DFT results

α-cristobalite SiO2(101) with 4.9 single silanols per nm², C atom (in C5H13OSi; bonded to 3 H and C; one of 2 alike) of the adsorbed product of the step O-SiMe2(NMe2)* + iPrOH → O-SiMe2(OiPr)* + HNMe2 (earlier: SiMe2(NMe2)2 binds at O-H and loses NMe2 as HNMe2), coverage 0.61 per nm²
functional: r²SCAN on r²SCAN+rVV10 geometries
remark: the product may have lower forms
ground-state Bader charge of C: 0.09 e
Bader charge of C with the core hole (hole charge included): -1.08 e
increase in the adsorbate's Bader electron population with the core hole (an overestimate of the charge transfer): 0.06
initial-state ΔBE(C 1s) range across like atoms (max − min): 0.28 eV